Simulation summary

| compound | symmetry | system | functional | remark | surface formation energy [J m-2] |
|---|---|---|---|---|---|
| (10-10) Y2Co3Ge surface | P6_3/mmc, no. 194 | 13.4 Å thick film | PET-OMat-S (machine-learned potential) | - | 1.24 |
| (010) Au2SnBi2 surface | P2_1/m, no. 11 | 4.3 Å thick film | HSE06 hybrid DFT | doubtful: it includes the strain energy of another functional's geometry | 0.25 |
| (010) MgZnTe2 surface | Pna2_1, no. 33 | 4.4 Å thick film | PET-OMat-S+D3(BJ) (machine-learned potential) | - | 0.39 |
| (100) W3Al8 surface | C2/m, no. 12 | 13.4 Å thick film | r2SCAN meta-GGA | - | 2.52 |
| SrSc2In3 | P4/mmm | (101) surface, 13.8 Å film | MACE-MPA-0 (machine-learned potential) | - | 0.93 |
| (010) RbGeF2Cl surface | P2_1/m, no. 11 | 18.0 Å thick film | HISS | doubtful: it includes the strain energy of another functional's geometry | 0.12 |
| RbTlAu2I4 | I222 | (010) surface, 4.3 Å film | SCAN+rVV10 | doubtful: it includes the strain energy of another functional's geometry | 0.18 |
| (100) SrCa2Zn2 surface | I4/mmm, no. 139 | 4.9 Å thick film | DFT (PBEsol) | - | 0.46 |
| (100) IrAu2Zn5 surface | I4/mmm, no. 139 | 6.0 Å thick film | r²SCAN+SOC | doubtful: it includes the strain energy of another functional's geometry | 1.26 |
| (010) Mg4La2IrRh surface | Amm2, no. 38 | 10.4 Å thick film | HSE12s | doubtful: it includes the strain energy of another functional's geometry | 0.94 |
| LaIrPdGa2 | P4/nmm | (100) surface, 4.3 Å film | DFT (PBEsol) | - | 1.18 |
| (001) CaZnSn surface | Pnma, no. 62 | 4.0 Å thick film | r2SCAN meta-GGA | - | 0.77 |
| (110) MgPtIn surface | F-43m, no. 216 | 8.9 Å thick film | r2SCAN meta-GGA | - | 0.97 |
| ZrCoGe | Pnma | (001) surface, 10.7 Å film | MACE-MPA-0 (machine-learned potential) | - | 2.24 |
| (100) Nb6VPt surface | I4/mmm, no. 139 | 11.4 Å thick film | r2SCAN meta-GGA | - | 2.31 |
| (100) Ce2Pd2Pb surface | P4/mbm, no. 127 | 3.9 Å thick film | HSEsol | doubtful: it includes the strain energy of another functional's geometry | 1.43 |
| InGa4PSb4 | R3m | (11-20) surface, 8.6 Å film | PET-OMat-S (machine-learned potential) | - | 0.36 |
| (010) Ca2MgO3 surface | Immm, no. 71 | 11.6 Å thick film | r2SCAN meta-GGA | - | 0.76 |
| (11-20) LaPtPdIn surface | R3m, no. 160 | 9.2 Å thick film | rev-vdW-DF2 | doubtful: it includes the strain energy of another functional's geometry | 1.22 |
| Ca2Rh | I4/mcm | (101) surface, 11.5 Å film | r²SCAN+SOC | - | 0.74 |
| (110) La5AgZn4 surface | P4/mmm, no. 123 | 5.3 Å thick film | r2SCAN meta-GGA | doubtful: the cells may differ in a second way, such as a distortion that only some of them made, so their differences needn't come from the stated change | 0.89 |
| Ca3InN3 | P63/m | (0001) surface, 10.0 Å film | DFT (PBEsol) | - | 0.61 |
| (111) Rb2ReCl6 surface | Fm-3m, no. 225 | 23.0 Å thick film | DFT (PBEsol) | not the ground state | 0.07 |
| (110) Pt3Au surface | P4/mmm, no. 123 | 7.9 Å thick film | EAM (force field) | - | 1.22 |
| (100) UCuBi2 surface | P4/nmm, no. 129 | 4.5 Å thick film | DFT-LDA | not the ground state; doubtful | 0.86 |
| (100) Sn4GeSe5 surface | I4, no. 79 | 13.9 Å thick film | HSE06 hybrid DFT | doubtful: it includes the strain energy of another functional's geometry | 0.17 |
| (101) Ta4Pt5Zn surface | P4/mmm, no. 123 | 8.3 Å thick film | r2SCAN meta-GGA | - | 2.58 |
| (11-20) YTlGeBr6 surface | P312, no. 149 | 10.8 Å thick film | HSE06 hybrid DFT | - | 0.15 |
| (001) TaRh2 surface | Cmcm, no. 63 | 5.8 Å thick film | HSE06 hybrid DFT | doubtful: it includes the strain energy of another functional's geometry | 2.69 |
| (110) Ca2Mg3Y surface | P4/mmm, no. 123 | 5.4 Å thick film | r2SCAN meta-GGA | - | 0.72 |
| rock-salt KBr | Fm-3m | (001) surface, 13.1 Å film | DFT (PBEsol) | - | 0.12 |
| (100) MgCu5 surface | C2/m, no. 12 | 11.6 Å thick film | HSEsol | doubtful: it includes the strain energy of another functional's geometry | 1.71 |